Calculated properties

LaBiO<sub>2</sub>Te [#107] was studied in r²SCAN+D4, where its electron effective mass equals 0.21 electron masses.